{"compound": "SnGeSSe₃", "space_group": "P3m1, #156", "system": "+1% uniaxial strain along [1-100]", "method": "r2SCAN+D3(BJ)", "energy relative to the unstrained cell [meV/atom]": 0.804, "uniaxial stress, positive in tension [GPa]": 1.117}
{"compound": "lanthanum copper oxyselenide", "space_group": "P4/nmm, #129", "system": "+3% biaxial strain in the (001) plane", "method": "PET-MAD-S 1.6 (machine-learned potential)", "energy relative to the unstrained cell [meV/atom]": 11.44, "mean in-plane stress, positive in tension [GPa]": 3.236}
{"compound": "lithium orthotitanate", "space_group": "Cmcm, #63", "system": "+4.5% shear strain between [001] and [010]", "method": "DFT-PBEsol", "energy relative to the unstrained cell [meV/atom]": 2.937, "shear stress [GPa]": 2.114}
{"compound": "BC2P", "space_group": "P2221", "system": "-3.6% uniaxial strain along [100], other dimensions held", "method": "PBE+D3(BJ)", "remark": "doubtful: it includes the strain energy of another functional's geometry", "energy relative to the unstrained cell [meV/atom]": 10.34}
{"compound": "ordered GeSe₀.₇₅Te₀.₂₅", "space_group": "Pm, #6", "system": "-3.6% biaxial strain in the (001) plane", "method": "r2SCAN+rVV10", "energy relative to the unstrained cell [meV/atom]": 20.95, "mean in-plane stress, positive in tension [GPa]": -3.954}
{"compound": "In2Al3NP4", "space_group": "Cm", "system": "-1% biaxial strain in the (010) plane", "method": "GFN1-xTB (tight binding)", "energy relative to the unstrained cell [meV/atom]": 1.627, "mean in-plane stress, positive in tension [GPa]": -1.239}
{"compound": "tin(IV) sulfide", "space_group": "Fd-3m, #227", "system": "+0.8% uniaxial strain along [111]", "method": "PET-OMat-S+D3(BJ) (machine-learned potential)", "energy relative to the unstrained cell [meV/atom]": 0.370, "uniaxial stress, positive in tension [GPa]": 0.677}
{"compound": "YInN2", "space_group": "P4/mmm", "system": "+1% uniaxial strain along [110]", "method": "PET-MAD-S 1.6 (machine-learned potential)", "energy relative to the unstrained cell [meV/atom]": 1.042, "uniaxial stress, positive in tension [GPa]": 2.361}
{"compound": "Fe₂PtNi", "space_group": "Pmmm, #47", "system": "+1.6% biaxial strain in the (010) plane, other dimensions held", "method": "DFT-PBEsol", "remark": "doubtful", "energy relative to the unstrained cell [meV/atom]": 9.076}
{"compound": "ordered In₀.₅Al₀.₅P", "space_group": "P-4m2, #115", "system": "+1% biaxial strain in the (001) plane, other dimensions held", "method": "DFT-PBE", "energy relative to the unstrained cell [meV/atom]": 2.263, "mean in-plane stress, positive in tension [GPa]": 1.537}
{"compound": "spinel zinc gallate", "system": "+3.6% uniaxial strain along [111], other dimensions held", "method": "PET-MAD-S 1.6 (machine-learned potential)", "energy relative to the unstrained cell [meV/atom]": 13.68, "uniaxial stress, positive in tension [GPa]": 11.62}
{"compound": "CaPbHfTiO6", "space_group": "I-4", "system": "+2% biaxial strain in the (110) plane", "method": "DFT-PBE", "energy relative to the unstrained cell [meV/atom]": 8.082, "mean in-plane stress, positive in tension [GPa]": 4.644}
{"compound": "SnPbGeSi₃N₈", "space_group": "Pm, #6", "system": "+2% biaxial strain in the (001) plane, other dimensions held", "method": "DFT-PBE", "energy relative to the unstrained cell [meV/atom]": 8.398, "mean in-plane stress, positive in tension [GPa]": 5.276}
{"compound": "Mn2Fe2PdNi11", "space_group": "Amm2", "system": "+2% biaxial strain in the (100) plane, other dimensions held", "method": "SevenNet-l3i5 (machine-learned potential)", "energy relative to the unstrained cell [meV/atom]": 10.27, "mean in-plane stress, positive in tension [GPa]": 7.042}
{"compound": "ordered Cd₀.₅Zn₀.₅S", "space_group": "P3m1, #156", "system": "+1% uniaxial strain along [0001]", "method": "Stillinger-Weber (force field)", "energy relative to the unstrained cell [meV/atom]": 0.722, "uniaxial stress, positive in tension [GPa]": 1.034}
{"compound": "Pt₁₀Zn₃Sn₃", "space_group": "Amm2, #38", "system": "-2.4% biaxial strain in the (100) plane", "method": "SevenNet-0 (machine-learned potential)", "energy relative to the unstrained cell [meV/atom]": 5.510, "mean in-plane stress, positive in tension [GPa]": -2.239}